| formula | symmetry | case | method | volume [Å³ per atom] |
|---|---|---|---|---|
| ordered SrZr0.5Ti0.5O3 | I4/m | 1.5 GPa | CHGNet 0.3.0 (machine-learned potential) | 13.2 |